A neutral Co interstitial (Co_i) in trigonal CoSe (space group No. 164) (36-atom cell) was studied in r²SCAN, where its DOS near E_F (about ±0.4 eV) equals 0.908 states/eV per atom.